Computed values

Cu [Fm-3m], W-B pair (W on Cu's site and interstitial B), 108-site supercell, 4.12 Å apart, sharing 1 host neighbour, B beside 6 Cu | RPBE on rescaled r2SCAN geometries (remark: not checked against measurements; the lone B has another site of nearly the same energy) | binding energy Eb (positive values indicate an attractive interaction): 0.040 eV